Calculated properties

When interstitial O near SiO2 on polar GaN faces (6.2 Å into the amorphous SiO2 from interface 1, the Ga face, (0001), of GaN against SiO2, bonded to 1 O + 1 Si at charge +1, bonded to 1 Ga + 1 Si at charge -2) is calculated with HSE06 (remark: one site in one model; its depth differs with its charge; this method missed its lab check; includes rebonding), the vertical level above valence band of GaN (charge +1 to 0) is 2.15 eV, the relaxation energy after the vertical transition (charge +1 to 0) is 2.14 eV and the mass-weighted displacement ΔQ between the charge states (+1/0) is 22.5 amu^½ Å.